Calculated properties

CaMg6NiO8 [No. 123] / r²SCAN+U / vibrational free energy at 50 K: 68 meV atom⁻¹ / vibrational free energy at 100 K: 67 meV atom⁻¹ / vibrational free energy at 200 K: 61 meV atom⁻¹ / vibrational free energy at 298 K: 49 meV atom⁻¹ / vibrational free energy at 600 K: -27 meV atom⁻¹ / vibrational free energy at 1000 K: -182 meV atom⁻¹